DFT results

[transition-state theory on rev-vdW-DF2//r2SCAN+rVV10 (no better than guessing on published processes)] amorphous MoO3 with 4.1 OH per nm² (a model of molybdenum's native oxide) versus amorphous HfO2 with 6.7 OH per nm², initial uptake of MoO2Cl2 after the inhibitor butylphosphonic acid (100 Pa; a layer with a one-molecule gap in each cell wherever it stays), precursor at 10 Pa (remark: this method missed its lab check on sticking probabilities; first steps on ideal surfaces, not a film's selectivity; one patch of a glass that a learned potential made; the limits are for a further step that takes 1 s or no time; this approach missed its lab check on selectivity; uptake on HfO2 is rough; uptake on oxidised Mo is rough): lower limit of the base-10 logarithm of the rate of uptake on oxidised Mo relative to that on HfO2 at 250 °C = -5.0, lower limit of the base-10 logarithm of the rate of uptake on oxidised Mo relative to that on HfO2 at 400 °C = -3.9, lower limit of the base-10 logarithm of the rate of uptake on oxidised Mo relative to that on HfO2 at 550 °C = -3.2, upper bound on log10(r_ox-Mo/r_HfO2) at 250 °C = -1.1, upper bound on log10(r_ox-Mo/r_HfO2) at 400 °C = -0.9, upper bound on log10(r_ox-Mo/r_HfO2) at 550 °C = -0.7